Formula & Theory & Remark & Result \\
\hline
Fm-3m InTe(100) on Aea2 Si2CN4(100) & r2SCAN+rVV10 & - & shortest distance across 2.22 Å; interface dipole -0.83 eV \\
cubic ZnSe(100)/emplectite BiCuS2(001) interface & r2SCAN+rVV10 & - & work of separation 0.42 J/m²; shortest distance across 2.34 Å; interface dipole 0.33 eV \\
P4/mmm PdHg(101) on Fm-3m LiH(100) & r2SCAN+rVV10 with HSE06 band edges & this method failed a lab check: a barrier's change between two metals on one substrate & electron barrier 1.91 eV; hole barrier 2.06 eV \\
P21/m ZrTe3(001) on R-3m KDyS2(10-14) & r2SCAN+rVV10 & this method failed a lab check: work of separation & work of separation 0.38 J/m² \\
TiAl3 contact on O-terminated diamond(001) & r2SCAN with HSE06 band edges & this method failed its lab check & electron barrier 2.81 eV; hole barrier 2.49 eV \\
α-FeSi2 contact on diamond(001) & r2SCAN with HSE06 band edges & this method failed its lab check & electron barrier 4.08 eV; hole barrier 1.22 eV \\
half-Heusler YNiSb(110)/tetragonal BaSrTi2O6(100) [perovskite (110)] interface & r2SCAN+rVV10 & - & work of separation 1.61 J/m²; shortest distance across 1.97 Å; interface dipole -0.06 eV \\
α-MoB-structured WB(112)/CuZn(110) interface & r2SCAN+rVV10 & - & work of separation 3.16 J/m²; work of adhesion (at most twice the metal's surface energy) 3.16 J/m²; contact angle 17 degrees; spacing 1.86 Å \\